First-principles data

bare W(110), reaction HfCp(OMe)3 → C8H13HfO3* + H* (by C-H scission; HfCp(OMe)3 = (cyclopentadienyl)trimethoxohafnium) at a full inhibitor layer of bis(dimethylamino)dimethylsilane (bound by SiMe2(NMe2)2 → SiC4H12N* + C2H6N*; 1.3 per nm²), less one molecule per cell,, 1.48 nm² cell, gas at 10 Pa / transition-state theory on rev-vdW-DF2//r²SCAN+rVV10 (remark: not checked against measurements; with estimated vibrations) / Arrhenius E<sub>a</sub> of the reaction from the adsorbed state at 250 °C 0.08 eV / log10 of the first-order rate constant for reaction of the adsorbed species, in s⁻¹, at 250 °C 12.4 / base-10 logarithm of the reverse rate coefficient in s⁻¹ at 250 °C 3.5 / log10 of the probability of reaction per gas-surface collision at 250 °C 0.0
clean (111) surface of copper, reaction Hf(NMe2)4 → C8H23HfN4* + H* (by C-H scission; Hf(NMe2)4 = tetrakis(dimethylamido)hafnium) at a full inhibitor layer of pyrrole (bound by pyrrole → C4H4N* + ½ H2; 4.0 per nm²), less one molecule per cell,, 1.48 nm² slab cell, gas phase at 10 Pa / transition-state theory on optB88-vdW//r²SCAN+rVV10 (remark: not checked against measurements; with estimated vibrations) / Arrhenius E<sub>a</sub> of the reaction from the adsorbed state at 250 °C 0.85 eV / log10 of the first-order rate constant for reaction of the adsorbed species, in s⁻¹, at 250 °C 4.9 / base-10 logarithm of the reverse rate coefficient in s⁻¹ at 250 °C 9.4 / log10 of the probability of reaction per gas-surface collision at 250 °C -5.3
dried amorphous SiO2, with strained, exposed Si and 1.4 free OH per nm², reaction GeH4 → GeH3* + H* (opening one of the surface's Si-O bonds), 1.45 nm² cell, gas at 10 Pa / transition-state theory on optB88-vdW//r²SCAN+rVV10 (remark: r2SCAN+rVV10 missed its lab check on sticking probabilities; one patch of a glass that a learned potential made; the slab has a lower form) / Arrhenius E<sub>a</sub> of the reaction from the adsorbed state at 250 °C 0.58 eV / log10 of the first-order rate constant for reaction of the adsorbed species, in s⁻¹, at 250 °C 5.3 / base-10 logarithm of the reverse rate coefficient in s⁻¹ at 250 °C 1.2 / log10 of the gross forward rate per site in s⁻¹ at 250 °C, not corrected for the reverse reaction -1.3
clean (0001) surface of ruthenium, reaction Hf(OtBu)4 → C16H35HfO4* + H* (by C-H scission; Hf(OtBu)4 = tetrakis(tert-butoxo)hafnium) at a full inhibitor layer of ethanol (bound by EtOH → C2H5O* + ½ H2; 5.7 per nm²), 1.57 nm² slab cell, gas phase at 10 Pa / transition-state theory on rev-vdW-DF2//r²SCAN+rVV10 (remark: not checked against measurements; the inhibitors move aside, over an unknown barrier; with estimated vibrations) / Arrhenius E<sub>a</sub> of the reaction from the adsorbed state at 250 °C 1.81 eV / log10 of the first-order rate constant for reaction of the adsorbed species, in s⁻¹, at 250 °C -6.1 / base-10 logarithm of the reverse rate coefficient in s⁻¹ at 250 °C 10.3 / log10 of the probability of reaction per gas-surface collision at 250 °C -21.0
amorphous HfO2 with 6.7 OH per nm², reaction O-H* + HfCp2Me2 → O-Hf(C5H5)2Me* + CH4 (HfCp2Me2 = bis(cyclopentadienyl)dimethylhafnium) at a full inhibitor layer of trimethoxy(propyl)silane (bound by Si(nPr)(OMe)3 + H* → SiC5H13O2* + CH4O; 2.5 per nm²), 1.19 nm² cell, gas at 10 Pa / transition-state theory on r²SCAN+rVV10 (remark: not checked against measurements; from a constrained structure, not a true saddle; one patch of a glass that a learned potential made; with estimated vibrations) / Arrhenius E<sub>a</sub> of the reaction from the adsorbed state at 250 °C 3.62 eV / log10 of the prefactor of the reaction from the adsorbed state in s⁻¹ at 250 °C 11.3 / log10 of the first-order rate constant for reaction of the adsorbed species, in s⁻¹, at 250 °C -23.6 / log10 of the probability of reaction per gas-surface collision at 250 °C -36.1
bare Pnma-NiSi(010) (b < a, c), reaction [C4H9S]* + HfCl4 → Cl* + [C4H9S]HfCl3* at a full inhibitor layer of butanethiol (bound by BuSH → C4H9S* + H*; 4.4 per nm²), 1.13 nm² slab cell, gas phase at 10 Pa / transition-state theory on optB88-vdW//r²SCAN+rVV10 (remark: not checked against measurements; the slab has a lower form; with estimated vibrations) / Arrhenius E<sub>a</sub> of the reaction from the adsorbed state at 250 °C 0.63 eV / log10 of the first-order rate constant for reaction of the adsorbed species, in s⁻¹, at 250 °C 5.6 / log10 of the gross forward rate per site in s⁻¹ at 250 °C, not corrected for the reverse reaction -0.2
amorphous Al<sub>2</sub>O<sub>3</sub> with 7.2 OH/nm², reaction O-H* + MoOCl4 → O-MoOCl3* + HCl at a full inhibitor layer of acetic acid (bound by AcOH + OH* → C2H3O2* + H2O; 5.4 per nm²), 1.11 nm² slab cell, gas phase at 10 Pa / transition-state theory on HSE06-D3(BJ)//r²SCAN+rVV10 (remark: not checked against measurements; one patch of a glass that a learned potential made; the reference layer relaxed to a lower form; the slab has a lower form; with estimated vibrations) / Arrhenius E<sub>a</sub> of the reaction from the adsorbed state at 400 °C 3.08 eV / log10 of the first-order rate constant for reaction of the adsorbed species, in s⁻¹, at 400 °C -9.9 / base-10 logarithm of the reverse rate coefficient in s⁻¹ at 400 °C 0.8 / E<sub>a</sub>,des of the gaseous product at 400 °C (Arrhenius) 0.26 eV / log10 of the rate coefficient for desorption of the gaseous product in s⁻¹ at 400 °C 12.3 / log10 of the probability of reaction per gas-surface collision at 400 °C -20.3
clean (110) surface of molybdenum, reaction MoCl5 → MoCl4* + Cl* at a full inhibitor layer of 3-hexyne (bound by hexyne → C6H9* + ½ H2; 3.3 per nm²), less one molecule per cell,, 1.54 nm² slab cell, gas phase at 10 Pa / transition-state theory on r²SCAN+rVV10 (remark: not checked against measurements; an unconfirmed saddle; with estimated vibrations) / Arrhenius E<sub>a</sub> of the reaction from the adsorbed state at 400 °C 0.49 eV / log10 of the prefactor of the reaction from the adsorbed state in s⁻¹ at 400 °C 13.2 / log10 of the first-order rate constant for reaction of the adsorbed species, in s⁻¹, at 400 °C 9.6 / log10 of the gross forward rate per site in s⁻¹ at 400 °C, not corrected for the reverse reaction 4.1
bare TiN(100) surface, reaction SiH2I2 → SiH2I* + I* at a full inhibitor layer of aniline (bound by aniline → C6H6N* + ½ H2; 4.5 per nm²), less one molecule per cell,, 1.78 nm² slab cell, gas phase at 10 Pa / transition-state theory on rev-vdW-DF2//r²SCAN+rVV10 (remark: not checked against measurements; an unconfirmed saddle; with estimated vibrations) / Arrhenius E<sub>a</sub> of the reaction from the adsorbed state at 400 °C 0.41 eV / log10 of the first-order rate constant for reaction of the adsorbed species, in s⁻¹, at 400 °C 10.2 / base-10 logarithm of the reverse rate coefficient in s⁻¹ at 400 °C 10.6 / log10 of the gross forward rate per site in s⁻¹ at 400 °C, not corrected for the reverse reaction 1.9
amorphous Ta<sub>2</sub>O<sub>5</sub> with 4.7 OH/nm², reaction O-H* + Ru(tmm)(CO)3 → O-Ru(CO)3(tmm·H)* (Ru(tmm)(CO)3 = tricarbonyl(trimethylenemethane)ruthenium) at a full inhibitor layer of butanethiol (bound by BuSH + OH* → C4H9S* + H2O; 3.1 per nm²), 1.27 nm² slab cell, gas phase at 10 Pa / transition-state theory on r²SCAN+rVV10 (remark: not checked against measurements; one patch of a glass that a learned potential made; the slab has a lower form; with estimated vibrations) / Arrhenius E<sub>a</sub> of the reaction from the adsorbed state at 250 °C 1.56 eV / log10 of the prefactor of the reaction from the adsorbed state in s⁻¹ at 250 °C 12.6 / log10 of the first-order rate constant for reaction of the adsorbed species, in s⁻¹, at 250 °C -2.4 / base-10 logarithm of the reverse rate coefficient in s⁻¹ at 250 °C -0.7 / log10 of the gross forward rate per site in s⁻¹ at 250 °C, not corrected for the reverse reaction -10.2
hydroxylated monoclinic ZrO<sub>2</sub> (-111) surface with a bridging OH density of 4.5 nm⁻², reaction C2H3O2* + H2O → AcOH + OH* at a full inhibitor layer of acetic acid (bound by AcOH + OH* → C2H3O2* + H2O; 4.5 per nm²), 1.33 nm² slab cell, gas phase at 10 Pa / transition-state theory on rev-vdW-DF2//r²SCAN+rVV10 (remark: r2SCAN+rVV10 missed its lab check on layers' densities and losses; a higher saddle may lie on the way; the saddle may be that of another motion) / Arrhenius E<sub>a</sub> of the reaction from the adsorbed state at 250 °C 1.36 eV / log10 of the first-order rate constant for reaction of the adsorbed species, in s⁻¹, at 250 °C -0.3 / base-10 logarithm of the reverse rate coefficient in s⁻¹ at 250 °C 11.4 / log10 of the probability of reaction per gas-surface collision at 250 °C -7.7
a-Si<sub>3</sub>N<sub>4</sub> slab terminated by NH<sub>2</sub> (4.3 nm⁻²) and NH (4.3 nm⁻²), reaction [C2H3O2]* + Ru(cymene)(chd) → [C2H3O2]Ru(cymene)* + chd (Ru(cymene)(chd) = (1,3-cyclohexadiene)(p-cymene)ruthenium) at a full inhibitor layer of acetic acid (bound by AcOH + NH2* → C2H3O2* + NH3; 4.3 per nm²), 1.16 nm² slab cell, gas phase at 10 Pa / transition-state theory on optB88-vdW//r²SCAN+rVV10 (remark: not checked against measurements; from a constrained structure, not a true saddle; its edge-sharing tetrahedra may be unusually reactive; one patch of a glass that a learned potential made; the slab has a lower form; the true top may be higher; with estimated vibrations) / Arrhenius E<sub>a</sub> of the reaction from the adsorbed state at 250 °C 3.32 eV / log10 of the first-order rate constant for reaction of the adsorbed species, in s⁻¹, at 250 °C -17.7 / log10 of the probability of reaction per gas-surface collision at 250 °C -25.9
Si(100)-(2×1), with one H on each dimer atom, reaction Si-H* + GeCl4 → Si-Cl* + GeHCl3, 1.18 nm² cell, gas at 10 Pa / transition-state theory on optB88-vdW//r²SCAN+rVV10 (remark: r2SCAN+rVV10 missed its lab check on sticking probabilities) / Arrhenius E<sub>a</sub> of the reaction from the adsorbed state at 250 °C 1.20 eV / log10 of the first-order rate constant for reaction of the adsorbed species, in s⁻¹, at 250 °C 0.9 / base-10 logarithm of the reverse rate coefficient in s⁻¹ at 250 °C -2.5 / log10 of the probability of reaction per gas-surface collision at 250 °C -11.6
amorphous TiO2 (4.1 OH/nm²) after the reaction Mo(CO)6 → Mo(CO)5* + CO, reaction Mo(CO)5* + H2 → Mo(CO)5(H2) (which leaves the surface), 1.46 nm² surface unit cell, gas-phase pressure of 10 Pa / transition-state theory on ωB97M-V//r²SCAN+rVV10 (remark: not checked against measurements; one patch of a glass that a learned potential made) / Arrhenius E<sub>a</sub> of the reaction from the adsorbed state at 250 °C 0.72 eV / log10 of the first-order rate constant for reaction of the adsorbed species, in s⁻¹, at 250 °C 4.5 / base-10 logarithm of the reverse rate coefficient in s⁻¹ at 250 °C 7.6 / E<sub>a</sub>,des of the gaseous product at 250 °C (Arrhenius) 0.60 eV / log10 of the rate coefficient for desorption of the gaseous product in s⁻¹ at 250 °C 12.3 / log10 of the probability of reaction per gas-surface collision at 250 °C -8.1